| formula | symmetry | case | functional | remark | result |
|---|---|---|---|---|---|
| monoclinic HfO2 | - | N-H pair (N(O)–H(i)), charge +1, spin 1/2, on the O site with 3 Hf at a mean 2.08 Å, about C1 symmetry, nucleus: O with 3 Hf at 2.05 to 2.14 Å, 2.7 Å from the atom with the most spin | r2SCAN on HSE06 geometries | this charge is never the stable one; in a test radical the isotropic part was over 25% off the all-electron value | isotropic ¹⁷O HFCC -8.41 MHz; electron–nuclear dipolar coupling constant T for ¹⁷O (A∥ = A_iso + 2T) -6.25 MHz |
| α-quartz SiO2 | P3_221, trigonal | substitutional Cr on the Si site, charge 0, spin 1, about C2 symmetry, nucleus: O with 1 Si at 1.62 Å and 1 Cr at 1.74 Å, 1.74 Å from the atom with the most spin, mean of 2 alike, the lower in isotropic coupling's size of 2 such | PBEsol on HSE06 geometries | - | isotropic ¹⁷O HFCC 1.83 MHz; electron–nuclear dipolar coupling constant T for ¹⁷O (A∥ = A_iso + 2T) 3.33 MHz; eQV_zz/h at the ¹⁷O nucleus -4.13 MHz; atomic spin population (Voronoi partitioning) 0.063 electrons |